Simulation summary

MnNiAlSn (F-43m, no. 216) | PET-OMat-S (machine-learned potential) | elastic constant C11 47.05 GPa | elastic constant C12 105.3 GPa | elastic constant C44 23.32 GPa